Simulation summary

Q: What does r²SCAN give for Sc5InGa6 (Immm, #71)?
A: The electric field gradient (EFG) V_zz at indium nuclei is -13.7 ×10²¹ V/m², the EFG asymmetry parameter η at the In site is 0.58, the magnitude of the In quadrupole coupling constant is 256 MHz and the highest nuclear quadrupole resonance frequency of indium is 41.4 MHz.

Q: What does r²SCAN give for PdPt2Al2 (P4/mbm, #127)?
A: The maximum ρλ over the transport axes is 19.3 ×10⁻¹⁶ Ω m².

Task: estimate the r²SCAN result for BaNiCuSi (P-6m2, #187).
Answer: wavelength of the dip in R(λ) 410 nm and reflectance at the dip 29 %

Task: estimate the r2SCAN+U result for Cs2RbPuCl6 (P21/c, #14).
Answer: occupation n_5p per Cs atom 6.0, centre of gravity of the occupied Cs 5p states with respect to the top of the valence band -7.70 eV, occupation n_4p per Rb atom 6.0, centre of gravity of the occupied Rb 4p states with respect to the top of the valence band -10.12 eV, occupation n_6d per Pu atom 1.8 and occupation n_5f per Pu atom 5.2